H3PO4-mediated Al–N bond scission in the AlN model cluster AlCl2(H2O)-NH2 in water, 1 M etchant, 3 more waters treated explicitly, bond from the metal to the incoming group forms first; r²SCAN-D4/SMD//B3LYP-D4 (remark: this method missed its lab check; includes the metal's uptake of water; the metal may hold too few waters); Gibbs free energy of the product complex relative to the separated reactants at 25 °C -57.3 kJ mol⁻¹
Ga-Zn-O in the amorphous phase (Ga:Zn at. ratio 2:1), O atom (bonded to 1 Ga and 2 Zn at 1.80 to 1.90 Å), melt-quench model no. 4, without defects; r²SCAN with semicore states (remark: such values missed their lab check; a learned potential made the glass); ¹⁷O NMR quadrupolar coupling parameter C_Q 5.27 MHz
Ni2Al3 (P-3m1), Y on Ni's site, rich limits set by the pure elements or spontaneous vacancies, ignoring other compounds; optB86b-vdW on r²SCAN geometries (remark: not checked against measurements); dissolution energy of Y from bulk Y (Ni-rich) 3.17 eV; dissolution energy of Y from bulk Y (Al-rich) 1.63 eV
amorphous In-Ga oxide (In:Ga = 1:5), O atom (bonded to 3 Ga; 2.68 Å from the defect) at an O vacancy (charge +2; the missing O was bonded to 3 Ga; nearest metals Ga at 2.0 Å, Ga at 2.0 Å, Ga at 2.3 Å, Ga at 2.8 Å and Ga at 3.0 Å); r2SCAN (remark: not checked against measurements; a learned potential made the glass; without the cell's charged background, about 0.2 eV higher per unit of positive charge; with the core hole its sign may differ); initial-state ΔBE(O 1s) vs. the O mean in the defect-free film 0.60 eV; O 1s BE shift (initial state only, same atom, defective minus pristine) 0.76 eV
SiGeSeTe in SnS-type monolayer form, Si and Se up, Ge and Te down, structure relaxed starting from a polar configuration; r²SCAN+rVV10 (remark: not checked against measurements; another form is lower than the polar one); VBM w.r.t. upper vacuum, at 0.76 ΓX from Γ -4.827 eV; conduction band minimum relative to the vacuum above (at 0.06 of the way from Y to S) -3.806 eV
β-phase Si3N4 (0001) surface functionalized with OH at 6.0 groups/nm² and NH at 6.0 groups/nm², etch step (*N)Si(OH)3 + H2O(g) + H2O(g) → *NH + H2O(g) + Si(OH)4(g) (H2O breaking the last Si-N back bond, with a second H2O as the proton's relay; once the site has reacted with 2 H2O), 1.50 nm² surface cell; r²SCAN+rVV10 (remark: one edge is a state of the slab's back; the reference surface relaxed to a lower form; the surface is metastable, as it has a lower form); lowest unoccupied energy level of the slab relative to vacuum after the reaction step and removal of any gaseous product -1.81 eV
ZnO (P63mc) with Sc on 1.39% of the Zn sites (5.9×10²⁰ cm⁻³), periodic array of neutral dopants, at the undoped r2SCAN lattice, no spin-orbit coupling; TASK on r²SCAN geometries (remark: the same calculation in HSE06 missed its lab check); height of the Fermi level above the valence band top 2.857 eV; upward shift of the absorption onset energy 0.883 eV; electron effective mass from the plasma frequency 0.401 m0; intraband plasma frequency 1.42 eV
IrCp(CO)2 adsorbed on Ir(111) precovered with 5.6 CO per nm², 1.61 nm² cell; optB88-vdW//rev-vdW-DF2 (remark: the same calculation in rev-vdW-DF2 missed its lab check on clean surfaces; an adsorbate's ring lies on the surface, and has nearly left its metal); adsorption energy (negative values indicate binding) -2.41 eV; adsorption energy relative to that on the clean surface (positive = destabilized) 1.04 eV
Nb on W's site beside O on Se's site in free-standing monolayer 2H-WSe2; rev-vdW-DF2 (remark: a carrier spreads over the cell; such values missed their lab check); charge-state transition level (0/-) referenced to the VBM 0.42 eV; charge-state transition level (0/-) under the CBM 1.18 eV; (0/-1) transition level referenced to vacuum -4.90 eV
wurtzite gallium nitride (P6_3mc, no. 186), N–N complex (N_i–N_i), charge +1, C1 symmetry, local vibrational mode: the 3rd highest of 7, shared by the defect's N and N; r2SCAN; Δω_harm (¹⁴N → ¹⁵N at both defect N sites) -20.8 cm-1; ¹⁴N → ¹⁵N isotope shift of the harmonic frequency for an N atom 1.40 Å from the defect N atom -13.5 cm-1
an N vacancy near the interface of pseudomorphic Al0.5Ga0.5N on GaN(0001), 6.1 Å into the Al0.5Ga0.5N from interface 1, the Ga face, (0001), of GaN against Al0.5Ga0.5N, at a site bonded to 2 Al + 2 Ga; HISS (remark: one site in one model; the same calculation in HSE06 missed its lab check); +3/+1 CTL relative to the GaN VBM 0.99 eV; +1/0 CTL relative to the GaN VBM 3.80 eV
(0001)-oriented wurtzite-type AlN between Ru(0001) electrodes at zero bias, 16 cation layers, hexagonal close-packed Ru strained to fit the film, sharp single-domain model; RPBE on r²SCAN+rVV10 geometries (remark: the same calculation in HSE06 missed its lab check; sensitive to the k-mesh); electron barrier height for polarization directed away from the interface 2.62 eV; electron barrier height for polarization directed toward the interface 2.78 eV; hole Schottky barrier height with polarization pointing away from the interface 1.72 eV; Schottky barrier for holes Φ_Bp (P toward the contact) 1.57 eV
HfZrO4 (Pc), Sr on Hf's site next to Ti on Hf's site, polar orthorhombic phase, Hf and Zr in alternate (001) planes, charge -2, atom: Sr with 8 O at 2.26 to 3.05 Å, part of the defect; HSE06 ΔSCF on r²SCAN geometries (remark: such values missed their lab check, which had only other elements); Sr 3d core-level shift with respect to Sr_Hf in the -2 charge state 0.18 eV
Ru(C2H5)Cp(CO)2 adsorbed on Ru(10-15) precovered with 4.1 C2H5 per nm², surface cell area 1.69 nm²; rev-vdW-DF2 (remark: this method missed its lab check on clean surfaces); adsorption energy (negative values indicate binding) -2.02 eV
free film of α-PbO2-type (Pbcn) GeO2, at a water chemical potential of -1.0 eV relative to the isolated molecule at 0 K, considering bulk and surface energies only; PBEsol on r²SCAN+rVV10 geometries (remark: the same calculation in r2SCAN+rVV10 missed its lab check; rough under about 2 nm); thickness below which it is more stable than the rutile (P42/mnm) phase (at that phase's density) 0.70 nm
the reactant complex of the gas-phase protolysis MoH2(EtCp)2 + CH3OH → MoH(CH3O)(EtCp)2 + H2, singlet; PBE0-D3(BJ)//ωB97X-D3(BJ) (remark: not checked against measurements); H − H(separated reactants) at 298 K -31.2 kJ mol⁻¹
antipolar o-ZrO2 (Pbca) with 12.5% Gd cation substitution compensated by 3.12% vacancies on the O sublattice, lattice-matched to the polar phase's (111) plane under 0% biaxial strain, own minimum-energy orientation, cation disorder from a single Zr28Gd4O62 SQS; r²SCAN+rVV10 (remark: not checked against measurements); shortest axis of the pseudocubic unit cell 5.095 Å; intermediate pseudocubic lattice parameter 5.163 Å; longest pseudocubic lattice parameter 5.267 Å
amorphous indium gallium zinc oxide with an atomic ratio of In:Ga:Zn = 1:4:1, O atom (bonded to 3 Ga and 1 Zn; 2.48 Å from the defect) at an O vacancy holding one H (charge +1; as H on metal; the missing O was bonded to 1 In, 1 Ga and 1 Zn; nearest metals Ga at 1.9 Å, In at 2.2 Å, Zn at 2.2 Å, Ga at 3.4 Å and Ga at 3.6 Å); HSE06 on r²SCAN geometries (remark: such values missed their lab check; a learned potential made the glass); ¹⁷O NMR quadrupolar coupling parameter C_Q -2.14 MHz
ferroelectric orthorhombic hafnium oxide, N–Al complex (N_O–Al_Hf), charge -1, spin 1/2, on the O site with 3 Hf at a mean 2.10 Å, about C1 symmetry, nucleus: Hf with 6 O at 2.02 to 2.31 Å and 1 N at 2.22 Å, 2.22 Å from the atom with the most spin, mean of 2 alike; r²SCAN on HSE06 geometries (remark: the electron may be partly the host's own); integrated spin magnetization in the atom's Voronoi volume -0.006 electrons
bare tetragonal SrTiO3(001), SrO-ended, ordered monolayer of the carboxylic acid C5H10O2 (R-COOH → RCOO* + H*, R = butyl, H* on a surface anion), Γ = 3.3 molecules nm⁻², 1/cell; optB88-vdW on rev-vdW-DF2 geometries (remark: this kind of calculation missed its lab check; such changes were mostly too negative); Φ_coated − Φ_uncoated (step in E_vac at zero band bending) 1.54 eV
TaC (Fm-3m), interstitial Re; r2SCAN (remark: not checked against measurements); solution energy of Re relative to bulk Re 10.56 eV
Al8SbAs7 (F-43m, no. 216), substitutional Si impurity at the Al site, ordered alloy, 16e, local environment 3As+1Sb, average bond 2.49 Å; r²SCAN with HSE06 band edges (remark: this method missed its lab check); maximum stable charge state 1 e; minimum stable charge q_min 0.00 e
scandium trialuminide (Pm-3m, no. 221), Ru_Al at the (111) CTB, twinned by reflection, its bulk site taken as zero; PBEsol on rescaled r²SCAN geometries (VASP) (remark: not checked against measurements); segregation energy at a site with 8 aluminum and 4 scandium neighbours, 0.0 Å from the fault centre -0.204 eV; segregation energy at a site with 8 aluminum and 4 scandium neighbours, 2.3 Å from the fault centre 0.043 eV
C2H5 adsorbed on PF3-precovered Rh(111) with 3.0 PF3 per nm², surface cell area 1.01 nm²; r²SCAN+rVV10//rev-vdW-DF2 (remark: the same calculation in rev-vdW-DF2 missed its lab check on clean surfaces; the slab's lower magnetic state isn't used); formation energy (reference species: CH4(g), H2(g)) 0.88 eV; adsorption energy relative to that on the clean surface (positive = destabilized) -0.06 eV
ZB indium phosphide, substitutional Mo impurity at the In site, total magnetic moment 2 μB for q = +1 and 1 μB for q = 0; r2SCAN (remark: such barriers missed their lab check, and real ones can be far lower); classical thermal barrier for electron capture from the 1D configuration-coordinate model, starting charge state +1 0.01 eV; Marcus electron-capture barrier, q = +1 0.01 eV; classical hole capture barrier at charge 0 from the configuration coordinate diagram 2.11 eV; non-radiative hole-capture barrier by Marcus theory, starting from charge state 0 1.84 eV
gaseous Cr(acac)3, name: tris(acetylacetonato)chromium; PBE0-D3(BJ)//ωB97X-D3(BJ) (remark: not checked against measurements; this method's vertical and adiabatic electronic energies are in an impossible order, so at least one is poor); electron affinity (vertical) 0.39 eV
Ga3AlP4 (P-43m, no. 215), substitutional Co impurity at the Al site, atomically ordered alloy; r²SCAN with HSE06 band edges (remark: less sure for a partly filled d or f shell; this method missed its lab check); charge-state transition level (+/0) referenced to the VBM 0.28 eV; charge-state transition level (+/0) under the CBM 2.01 eV; charge-state transition level (0/-) referenced to the VBM 0.63 eV; charge-state transition level (0/-) under the CBM 1.66 eV
amorphous phase of CaMgSi2O6, reaction Si-O + NH3 → Si-NH2 + H-O of one molecule with one Si-O bond, at one typical 1.68 Å bond of the attacked SiO4 unit, leaving O shared by 2 Si and 1 Mg, its other bonds at 96° and 126° to this one; r²SCAN on r²SCAN+rVV10 geometries (remark: barely checked against measurements; a learned potential made the glass; other bonds change too; probably about 0.2 eV too low, to judge by coupled cluster on molecules; the search is unsure in glasses with a metal; includes a lasting rearrangement of the glass); barrier height ΔE‡ relative to the infinitely separated molecule and glass 2.29 eV
amorphous In-Ga oxide (In:Ga = 2:1), In atom (bonded to 6 O; to 5 O without the defect; 2.71 Å from the defect) at interstitial H (charge +1; as a hydroxyl; nearest metals In at 2.5 Å, In at 2.6 Å, In at 2.7 Å, In at 2.7 Å and Ga at 3.2 Å); HSE06 on r²SCAN geometries (remark: such values missed their lab check, which had only other elements; a learned potential made the glass); ¹¹⁵In quadrupolar coupling constant C_Q 197 MHz
O–O-preserving pathway for Ti–N cleavage by H2O2(aq) in a Ti(OH)3-NH2 cluster representing the oxidized surface of titanium nitride, 1 M etchant, 3 more waters treated explicitly, bond from the metal to the incoming group forms first; ωB97M-V/SMD//B3LYP-D4 (remark: this method missed its lab check; includes the metal's uptake of water; the metal may hold too few waters); electronic energy of the fourth transition state (Ti–N bond breaking) with respect to the isolated reactants -73.4 kJ mol⁻¹
a-Si2N2O with coverages of 1.7 nm⁻² for NH2, 3.4 nm⁻² for OH and 3.4 nm⁻² for NH, etch step (*NH)2(*O)SiF + HF(g) → (*NH)2SiF2 + *OH (HF breaking the Si-O back bond), Si site with initial bond lengths Si–F 1.59 Å, Si–O 1.64 Å, Si–N 1.69 and 1.71 Å, 1.64 Å bond cleaved, 1.18 nm² cell; transition-state theory on rev-vdW-DF2//r²SCAN+rVV10 (remark: r2SCAN+rVV10 missed its lab check on barriers; a higher saddle may lie on the way; its edge-sharing tetrahedra may be unusually reactive; one patch of a glass that a learned potential made; one site of one small amorphous model; the surface is metastable, as it has a lower form); log10 of the forward rate constant (s⁻¹) at 25 °C, starting from the adsorbed reactant -17.3; log10 of the forward rate constant (s⁻¹) at 250 °C, starting from the adsorbed reactant -4.3; log10 of the forward rate constant (s⁻¹) at 600 °C, starting from the adsorbed reactant 2.6
amorphous indium gallium zinc oxide with an atomic ratio of In:Ga:Zn = 2:1:1, O atom (neighbours In at 2.04 Å (which has 4 O), In at 2.12 Å (5 O), In at 2.21 Å (6 O), In at 2.35 Å (6 O)), quenched structure 6, no defects, broadening of 1 eV, energy axis shifted so the ZnO peak matches experiment; LAK with a full core hole on r²SCAN geometries (remark: not checked against measurements; a learned potential made the glass); peak absorption cross section at the oxygen K edge (1st peak out of 2) 0.82 Mb; O K-edge XAS intensity at the top of peak 2 of 2 (as a cross section) 0.94 Mb